First-principles data

Within DFT-PBE, Pb2HfTiO6 in Pmm2, orthorhombic is found to have a theoretical lowest direct band-gap energy E_dir of 2.369 eV.
TlNb4O5F in P4/mmm was studied in DFT-PBEsol, where its formation energy from the elements equals -2.23 eV/atom.
B2 NiSi in Pm-3m, cubic was studied in DFT (LDA), where its N(E) within ~0.2 eV of EF equals 0.267 states/eV per atom and its mean Fermi velocity ⟨vF⟩ equals 7.119 10⁵ m/s.
W2Mo2S7Se in P3m1, trigonal was studied in DFT (r2SCAN), where its effective mass of electrons equals 0.69 m₀.
Within DFT-PBE, Ta3VO10 in Pm (-1% uniaxial strain along [010]) is found to have an elastic strain energy of 1.045 meV atom⁻¹ and an applied uniaxial stress (σ > 0 for tension) of -2.216 GPa.
Within GFN1-xTB (tight binding), Ge3Sn in P21/m, monoclinic is found to have a V/N of 26.1 A^3/atom.
ZnTe in F-43m, cubic (uniaxially strained by -1.5% along [110]) was studied in DFT-PBEsol, where its theoretical lowest direct band-gap energy E_dir equals 0.938 eV. Experiment gives unstrained ZnTe (cubic, F-43m) a band gap of 2.28 eV (300 K, direct).
Within DFT-PBE, B1 MgO (-1.2% (111) biaxial strain) is found to have a cell parameter a of 4.219 Å, a density ρ of 3.566 g cm⁻³, an average nearest-neighbour interatomic distance of 2.109 Å, a shortest center-to-vertex distance in the Mg coordination polyhedron of 2.109 Å, a longest Mg bond length in the first coordination shell of 2.109 Å and an ε⊥ (normal to the (111) plane) of 0.397 %. In experiments on unstrained MgO (face-centred cubic, Fm-3m), a = 4.213 Å. In experiments on unstrained MgO (magnesia, Fm-3m), the density is 3.58 g/cm³.